First-principles data

Formula, Symmetry, System, Functional, Remark, Result
Mg2PbO4, C2/m, -, TPSS, -, CBM effective mass 0.24 m_e
Zr6FeBi2, P-62m, -, MACE-MPA-0 (machine-learned potential), -, mean atomic volume 22 Å³/atom
PdNiGe2, P21/m, pressurized to 3 GPa, HSE06, -, density of states within about 0.2 eV of the Fermi energy 0.259 states/eV per atom
HfMoZr4N6, Pm, -1.2% uniaxial strain along [001], HSE06, -, theoretical band gap E_g 0.0 eV
MgBePbGeAs4, C2, -, HSE06, -, mean distance between the germanium site and the 4 closest atoms 2.465 Å
Cu5Zn2Ga, I4/mmm, -, MACE-MPA-0 (machine-learned potential), -, E_f -0.1 eV per atom
Co4Ni3Pd, P2/m, -, MACE-MPA-0 (machine-learned potential), -, bulk modulus 207 GPa
HfZrCo2Cu2Zn2, P-4m2, -, HISS, -, density of states within about 0.2 eV of the Fermi energy 0.204 states/eV per atom; spin polarization P close to the Fermi level 43.23 %; maximum spin magnetic moment on a single atom 1.860 Bohr magnetons
SiC2N4, Pn-3m, +2.4% biaxial strain parallel to (111), evGW@r2SCAN, -, onset energy of strong light absorption (abs. coeff. 10/μm) 8.410 eV; reflectance at 589 nm 4.061 %; index of refraction at 589 nm 1.505; Im(ñ) at 589 nm 0.000; index of refraction at 193 nm 1.692; Im(ñ) at 193 nm 0.000
YbZn, Pm-3m, fixed YbPt cell, PBEsol, -, density of states within about 0.2 eV of the Fermi energy 0.408 states/eV per atom; mean Fermi velocity ⟨v_F⟩ 7.564 10⁵ m/s
Cs2Rb2Au2PAs, Pm, fixed Cs2Rb2Ag2PAs cell, PBEsol, -, theoretical band gap E_g 0.8 eV
Cu2BiSbS2Cl4, Amm2, -, PBEsol, doubtful, direction-averaged hole mass m_h (harmonic mean) 1.023 m_e